DFT results

crystal & symmetry & system & method & remark & result \\
\hline
Au-Cu-Sn-Bi compound AuCuSnBi & P3m1, No. 156 & - & PBE & - & volume per atom 22.9 A^3/atom \\
Cu2WP2Cl2 & Fmm2, No. 42 & - & SevenNet-0+D3(BJ) (machine-learned potential) & - & incompressibility 24 GPa \\
magnesium telluride (MgTe3) & P-421m, No. 113 & (100) facet, t_film = 7.8 Å & PET-OMat-S (machine-learned potential) & doubtful: the cells may differ in a second way, such as a distortion that only some of them made, so their differences needn't come from the stated change & surface energy -0.11 J/m² \\
GaAlAsP & I212121 & - & GW (G0W0 from PBE) & - & calculated band-gap energy 1.98 eV \\
ZrSiTe & P4/nmm & neutral Zr vacancy, 24-atom cell, from the pure elements & PBE & doubtful: it includes the strain energy of another functional's geometry & E_f 3.96 eV \\
Cd2SSe & R-3m, No. 166 & Se_S^0, 28-atom cell, chemical potentials of the pure elements & SevenNet-0 (machine-learned potential) & - & E_f 0.05 eV \\
Al-Cu compound Al2Cu & Cmcm, No. 63 & (010) facet, t_film = 11.7 Å & PBEsol & - & surface energy 1.30 J/m² \\
yttrium nitride (YN) & P63/mmc, No. 194 & C_N, on 1 of 24 sublattice sites & PBEsol & - & substitutional energy 4.32 eV \\